First-principles data

The reaction SiMe2(C2H4CF3)(NMe2) → SiMe2(C2H4CF3)* + NMe2* (SiMe2(C2H4CF3)(NMe2) = (dimethylamino)dimethyl(3,3,3-trifluoropropyl)silane) on pristine Cu(111) (0.88 nm² of surface per supercell) was studied in r²SCAN+rVV10 (remark: crowded by its periodic images), where its Bader charge of the reacting Cu atom at the transition state equals 0.21 e, its Bader charge of the reacting Si atom at the transition state equals 2.32 e and its Bader charge of the reacting N atom at the transition state equals -1.10 e.